Calculations on Cr at the Al position in alpha-Al2O3 (charge -1, spin 2, about C1 symmetry, nucleus: Cr with 6 O at 1.97 to 2.20 Å, part of the defect and with the most spin) with HSE06 (remark: not checked against measurements) yield a ⁵³Cr quadrupole coupling constant of -37.6 MHz and a ηQ of 0.37.
Calculations on a Cr interstitial in zinc-blende Si0.5Ge0.5 (an ordered alloy, charge +1, spin 5/2, about Td symmetry, nucleus: Cr with 4 Si at 2.51 Å and 6 Ge at 2.81 to 2.82 Å, part of the defect and with the most spin) with PBEsol on HSE06 geometries (remark: not checked against measurements) yield a ⁵³Cr quadrupole coupling constant of 0.00 MHz.
With DD-PBE0 on HSE06 geometries, we obtain for Cr on Mg's site in MgO in Fm-3m (charge 0, spin 2, about D4h symmetry, nucleus: Cr with 6 O at 2.07 to 2.20 Å, part of the defect and with the most spin) (remark: not checked against measurements) a ⁵³Cr quadrupole coupling constant of -35.4 MHz.
Calculations on Cr at the La position in hexagonal La2O3 in P-3m1 (charge +1, spin 1, about C3v symmetry, nucleus: Cr with 4 O at 1.77 to 1.82 Å, part of the defect and with the most spin) with DD-PBE0 on HSE06 geometries (remark: not checked against measurements) yield a ⁵³Cr quadrupole coupling constant of -0.34 MHz.